DFT results

triclinic VW4Mo2 in P-1 | DFT (r2SCAN) | elastic stiffness constant C24: -0.8 GPa | elastic stiffness constant C25: -17.5 GPa | elastic stiffness constant C26: 11.1 GPa | elastic stiffness constant C34: -0.8 GPa | elastic stiffness constant C35: 17.8 GPa | elastic stiffness constant C36: -11.8 GPa
hexagonal La3Pt2Ga3 in P-62m | DFT (r2SCAN) (remark: elastically unstable) | elastic stiffness constant C11: 58.5 GPa | elastic stiffness constant C12: 118 GPa | elastic stiffness constant C13: 71.8 GPa | elastic stiffness constant C33: 106 GPa | elastic stiffness constant C44: 42.8 GPa
monoclinic HfNbO4 in P21/c | DFT (r2SCAN) | elastic stiffness constant C11: 324 GPa | elastic stiffness constant C12: 207 GPa | elastic stiffness constant C13: 174 GPa | elastic stiffness constant C22: 283 GPa | elastic stiffness constant C23: 191 GPa | elastic stiffness constant C33: 366 GPa
Sc4AsTe4 in C2/m | r2SCAN+rVV10 | elastic stiffness constant C11: 97.9 GPa | elastic stiffness constant C12: 37.3 GPa | elastic stiffness constant C13: 26.3 GPa | elastic stiffness constant C22: 111 GPa | elastic stiffness constant C23: 21.7 GPa | elastic stiffness constant C33: 119 GPa
ullmannite-type BiIrSe | DFT (r2SCAN) | elastic stiffness constant C11: 253 GPa | elastic stiffness constant C12: 65.9 GPa | elastic stiffness constant C44: 66.6 GPa
BaCr(AsO4)2 in C2/m | r2SCAN+U | elastic stiffness constant C44: 40.2 GPa | elastic stiffness constant C55: 44.2 GPa | elastic stiffness constant C66: 42.9 GPa | elastic stiffness constant C15: -18.6 GPa | elastic stiffness constant C25: -16.2 GPa | elastic stiffness constant C35: -17.5 GPa
UB12 in Fm-3m | DFT (r2SCAN) | elastic stiffness constant C11: 489 GPa | elastic stiffness constant C12: 106 GPa | elastic stiffness constant C44: 268 GPa
orthorhombic KV2SbO8 in Pnma | DFT (r2SCAN) | elastic stiffness constant C44: 10.2 GPa | elastic stiffness constant C55: 38.7 GPa | elastic stiffness constant C66: 33.4 GPa